Compound & Space group & System & Theory & Remark & Surface energy γ [J/m²] \\
\hline
Ti-Ru compound Ti$_3$Ru & Immm & (010) facet, thickness t = 4.4 Å & PET-OMAD-S (machine-learned potential) & - & 2.0 \\
K$_2$Ag$_2$GeSe$_4$(010) surface & Fddd & thickness t = 13.7 Å & DFT-r2SCAN & - & 0.3 \\
orthorhombic AgAlO$_2$(100) surface & - & thickness t = 10.7 Å & MACE-MPA-0 (machine-learned potential) & - & 1.0 \\
Ti$_3$Pt$_2$NiSi$_3$ (titanium platinum nickel silicide) & Imm2 & (010) facet, thickness t = 12.2 Å & DFT-PBEsol & - & 2.3 \\
W-Ir-Rh compound WIrRh & P2$_1$/m & (010) facet, thickness t = 8.7 Å & DFT-r2SCAN & - & 2.7 \\
KPtF$_6$ (potassium platinum fluoride) & R$\bar{3}$m & (11$\bar{2}$0) facet, thickness t = 7.6 Å & DFT-r2SCAN & - & 0.1 \\
Rh-Ni-Ga compound Rh$_3$NiGa$_2$ & P$\bar{3}$m1 & (11$\bar{2}$0) facet, thickness t = 6.3 Å & DFT-PBEsol & - & 2.0 \\
HfIr2In & I4/mmm & (100) surface, 8.6 Å film & DFT-r2SCAN & - & 2.1 \\
PuMn2Si2 & I4/mmm & (100) surface, 3.8 Å film & DFT (LDA) & - & 1.9 \\
Cr4Fe5 & I4/mmm & (100) surface, 8.3 Å film & MEAM (force field) & - & 2.3 \\
KCrO2 & P63/mmc & (11-20) surface, 6.1 Å film & DFT-r2SCAN & not the ground state & 1.1 \\
V-Pd compound VPd$_3$ & P6$_3$/mmc & (0001) facet, thickness t = 4.4 Å & PBEsol+SOC & doubtful: it includes the strain energy of another functional's geometry & 1.9 \\
Fe-Ir compound Fe$_3$Ir$_8$ & C2/m & (100) facet, thickness t = 8.1 Å & HISS & doubtful: it includes the strain energy of another functional's geometry & 3.3 \\
Ba-Pt-Al compound Ba$_2$Pt$_2$Al & R$\bar{3}$m & (11$\bar{2}$0) facet, thickness t = 8.7 Å & DFT-PBEsol & - & 0.7 \\
Ni$_8$P (nickel phosphide) & I4/mmm & (101) facet, thickness t = 9.4 Å & WC & doubtful: it includes the strain energy of another functional's geometry & 2.7 \\
Ag-Zn-Ga compound AgZn$_2$Ga & P4/mmm & (110) facet, thickness t = 7.2 Å & DFT-PBEsol & - & 0.6 \\
In$_2$Ga$_2$P$_3$As(010) surface & Cm & thickness t = 4.0 Å & DFT-HSE06 & - & 0.5 \\
Ba-Zn compound BaZn$_2$ & Imma & (110) facet, thickness t = 8.4 Å & DFT-r2SCAN & doubtful: it includes the strain energy of another functional's geometry & 0.6 \\
Hf5N4 & I4/m & (100) surface, 10.6 Å film & r2SCAN+SOC & doubtful: it includes the strain energy of another functional's geometry & 2.3 \\
BaVS$_3$ (barium vanadium sulfide) & C222$_1$ & (110) facet, thickness t = 11.4 Å & DFT-HSE06 & doubtful: it includes the strain energy of another functional's geometry & 0.2 \\
Ti3Cu2Ga & P4/mmm & (110) surface, 5.9 Å film & DFT-HSE06 & doubtful: it includes the strain energy of another functional's geometry & 1.8 \\
V-Cr compound VCr$_2$ & I4/mmm & (001) facet, thickness t = 17.2 Å & DFT-r2SCAN & doubtful & 2.4 \\
Ir2ZnAl & Fm-3m & (110) surface, 6.3 Å film & DFT-PBEsol & - & 2.4 \\
Sc-Ru-Ga compound Sc$_6$RuGa$_2$ & P$\bar{6}$2m & (10$\bar{1}$0) facet, thickness t = 6.6 Å & DFT (LDA) & doubtful: it includes the strain energy of another functional's geometry & 1.6 \\